Calculated properties

Q: What does r²SCAN give for rhombohedral Na2HfTeO6 in #148?
A: The ⟨V_Bader⟩(Na) is 8.1 Å^3, the ⟨V_Bader⟩(Hf) is 9.8 Å^3, the ⟨V_Bader⟩(Te) is 8.1 Å^3 and the ⟨V_Bader⟩(O) is 14.1 Å^3.

Q: What does r²SCAN give for trigonal calcium magnesium sulfide (Ca2MgS3) in #164?
A: The VB1–VB2 splitting is 0.02 eV.

Q: What does HSE give for monoclinic silver manganese bromide (AgMnBr6) in #12?
A: The max. abs. magnetic moment per Mn atom (within atomic spheres) is 3.95 μB.

Q: What does r²SCAN give for tetragonal Y-Hf-Pd compound Y2HfPd9 in #123?
A: The Re ε_r at 633 nm wavelength is 27 and the dielectric loss factor ε″ at 633 nm wavelength is 23.